formula; symmetry; system; theory; remark; result
C; Fd-3m; Be on C's site next to N on C's site, in its lowest form at each charge; r2SCAN; -; "lowest principal value of the force dipole tensor at defect charge q = -1, Fermi level at the top of the valence band (positive when it dilates the crystal) 7.7 eV; elastic dipole P_mid (intermediate eigenvalue, positive for outward expansion of the crystal), charge -1, EF = VBM 9.2 eV; highest principal component of the elastic dipole tensor, P_max (charge state -1, Fermi level at the valence band maximum, positive for expansion of the host) 9.2 eV"
monoclinic hafnium(IV) oxide; P21/c, no. 14; S_{O}–Ti_{Hf} complex, energetically preferred configuration in each charge state; HSE06; not checked against measurements; "lowest principal elastic dipole moment at charge 0 (positive sign: defect expands the lattice) 5.8 eV; intermediate eigenvalue of the elastic dipole tensor in charge state 0 (positive for lattice expansion) 16.4 eV; largest principal value of the elastic dipole tensor in charge state 0 (positive for lattice expansion) 20.1 eV"
4H-carborundum; P63mc, no. 186; Be_{Si}–F_{i} complex, energetically preferred configuration in each charge state; DD-r2SCAN; not checked against measurements; "lowest principal value of the force dipole tensor at defect charge q = -1, Fermi level at the top of the valence band (positive when it dilates the crystal) 1.2 eV; elastic dipole P_mid (intermediate eigenvalue, positive for outward expansion of the crystal), charge -1, EF = VBM 3.7 eV; highest principal component of the elastic dipole tensor, P_max (charge state -1, Fermi level at the valence band maximum, positive for expansion of the host) 30.7 eV"
cubic diindium trioxide; -; Mg_{In}–Sn_{In} complex, energetically preferred configuration in each charge state; HSE06; not checked against measurements; "lowest principal elastic dipole moment at charge 0 (positive sign: defect expands the lattice) -8.1 eV; intermediate eigenvalue of the elastic dipole tensor in charge state 0 (positive for lattice expansion) -7.2 eV; largest principal value of the elastic dipole tensor in charge state 0 (positive for lattice expansion) -5.5 eV"
rhombohedral lanthanum aluminium oxide; -; Si_{Al}–Vac_{La} complex, energetically preferred configuration in each charge state; r2SCAN; "rough, as the host's stress is far from linear; not checked against measurements"; "lowest principal value of the force dipole tensor at defect charge q = -2, Fermi level at the top of the valence band (positive when it dilates the crystal) -10.9 eV; elastic dipole P_mid (intermediate eigenvalue, positive for outward expansion of the crystal), charge -2, EF = VBM -10.9 eV; highest principal component of the elastic dipole tensor, P_max (charge state -2, Fermi level at the valence band maximum, positive for expansion of the host) -3.8 eV"
hafnium zirconate; Pc, no. 7; W_{Hf}–Y_{Hf} complex, chemically ordered alloy, most stable configuration at every charge state; DD-r2SCAN; "the supercell may bias an open shell's anisotropy; not checked against measurements"; "lowest principal value of the force dipole tensor at defect charge q = -1, Fermi level at the top of the valence band (positive when it dilates the crystal) 3.9 eV; elastic dipole P_mid (intermediate eigenvalue, positive for outward expansion of the crystal), charge -1, EF = VBM 7.3 eV; highest principal component of the elastic dipole tensor, P_max (charge state -1, Fermi level at the valence band maximum, positive for expansion of the host) 10.9 eV"
diamond cubic elemental silicon; -; Se_{Si}–Zn_{Si} complex, energetically preferred configuration in each charge state; DD-r2SCAN; -; "lowest principal elastic dipole moment at charge 0 (positive sign: defect expands the lattice) 3.0 eV; intermediate eigenvalue of the elastic dipole tensor in charge state 0 (positive for lattice expansion) 3.9 eV; largest principal value of the elastic dipole tensor in charge state 0 (positive for lattice expansion) 3.9 eV"
Si2N2O; Cmc21; interstitial Ag, in the lowest form on its migration path; r2SCAN; "the supercell may bias an open shell's anisotropy; not checked against measurements"; "lowest principal elastic dipole moment at charge 0 (positive sign: defect expands the lattice) 8.4 eV; intermediate eigenvalue of the elastic dipole tensor in charge state 0 (positive for lattice expansion) 9.5 eV; largest principal value of the elastic dipole tensor in charge state 0 (positive for lattice expansion) 9.7 eV"
zinc-blende GaAs; F-43m; Cu on Ga's site next to Se on As's site, in its lowest form at each charge; DD-r2SCAN; -; "lowest principal elastic dipole moment at charge 0 (positive sign: defect expands the lattice) -5.3 eV; intermediate eigenvalue of the elastic dipole tensor in charge state 0 (positive for lattice expansion) 0.5 eV; largest principal value of the elastic dipole tensor in charge state 0 (positive for lattice expansion) 0.6 eV"
baddeleyite (zirconium(IV) oxide); -; Ca_{Zr}–Cl_{O} complex, energetically preferred configuration in each charge state; r2SCAN; "the supercell may bias an open shell's anisotropy; unreliable, as a carrier is only weakly bound; not checked against measurements"; "lowest principal value of the force dipole tensor at defect charge q = -2, Fermi level at the top of the valence band (positive when it dilates the crystal) 6.6 eV; elastic dipole P_mid (intermediate eigenvalue, positive for outward expansion of the crystal), charge -2, EF = VBM 19.7 eV; highest principal component of the elastic dipole tensor, P_max (charge state -2, Fermi level at the valence band maximum, positive for expansion of the host) 30.0 eV"
monoclinic gallium sesquioxide; -; Fe_{Ga}–Li_{i} complex, energetically preferred configuration in each charge state; DD-r2SCAN; "the supercell may bias an open shell's anisotropy; not checked against measurements"; "lowest principal elastic dipole moment at charge 0 (positive sign: defect expands the lattice) 5.6 eV; intermediate eigenvalue of the elastic dipole tensor in charge state 0 (positive for lattice expansion) 11.3 eV; largest principal value of the elastic dipole tensor in charge state 0 (positive for lattice expansion) 16.4 eV"
bixbyite yttrium sesquioxide; -; vanadium incorporated on the Y sublattice, energetically preferred configuration in each charge state; HSE06; "the supercell may bias an open shell's anisotropy; not checked against measurements"; "lowest principal value of the force dipole tensor at defect charge q = -1, Fermi level at the top of the valence band (positive when it dilates the crystal) -5.4 eV; elastic dipole P_mid (intermediate eigenvalue, positive for outward expansion of the crystal), charge -1, EF = VBM -5.4 eV; highest principal component of the elastic dipole tensor, P_max (charge state -1, Fermi level at the valence band maximum, positive for expansion of the host) -2.4 eV"
germanium-I; -; Bi_{Ge}–C_{Ge} complex, energetically preferred configuration in each charge state; r2SCAN; -; "lowest principal value of the force dipole tensor at defect charge q = -1, Fermi level at the top of the valence band (positive when it dilates the crystal) -5.6 eV; elastic dipole P_mid (intermediate eigenvalue, positive for outward expansion of the crystal), charge -1, EF = VBM -5.6 eV; highest principal component of the elastic dipole tensor, P_max (charge state -1, Fermi level at the valence band maximum, positive for expansion of the host) 8.2 eV"
theta-aluminum(III) oxide; C2/m, no. 12; Ni_{i} center, minimum-energy geometry along the jump path; PBEsol; not checked against measurements; "lowest principal elastic dipole moment at charge 0 (positive sign: defect expands the lattice) 9.0 eV; intermediate eigenvalue of the elastic dipole tensor in charge state 0 (positive for lattice expansion) 15.8 eV; largest principal value of the elastic dipole tensor in charge state 0 (positive for lattice expansion) 18.0 eV"
cassiterite (tin(IV) oxide); -; Hf_{i} center, minimum-energy geometry along the jump path; r2SCAN; not checked against measurements; "lowest principal value of the force dipole tensor at defect charge q = +4, Fermi level at the top of the valence band (positive when it dilates the crystal) 15.6 eV; elastic dipole P_mid (intermediate eigenvalue, positive for outward expansion of the crystal), charge +4, EF = VBM 18.1 eV; highest principal component of the elastic dipole tensor, P_max (charge state +4, Fermi level at the valence band maximum, positive for expansion of the host) 29.1 eV"